| formula | symmetry | method | V/N [Å³/atom] |
|---|---|---|---|
| Hf3N2O3 | Cmcm | PET-OMat-S (machine-learned potential) | 14.1 |